Simulation summary

Pd₂BaGe (11-20) (P6₃/mmc, hexagonal), film 4.4 angstroms in thickness by r2SCAN meta-GGA => E_surf 0.8 J/m^2
CuMg₂TeO₆ (P1, triclinic), neutral vacant magnesium site (Va_Mg) (6-fold site), 30-atom host supercell by PBEsol0 (remark: doubtful) => computed largest Eg near the Fermi energy 1.752 eV, total magnetization of the cell 3 Bohr magnetons
InAg₃Au (R3m, rhombohedral) by SevenNet-l3i5 (machine-learned potential) => bulk elastic modulus 77 GPa
rock-salt ScS, substitutional selenium on the sulfur site (Se_S), 1 out of 16 by r2SCAN meta-GGA => DOS near EF (about ±0.4 eV) 0.541 states/eV per atom